DFT results

Task: estimate the vdW-DF-cx result for C13H12Cl2N2OZn [P-1] (at 2 GPa).
Answer: effective mass of electrons 5.03 m0

Task: estimate the GLLB-SC result for MgCd5S6 [C222, #21].
Answer: effective mass of electrons 0.20 m0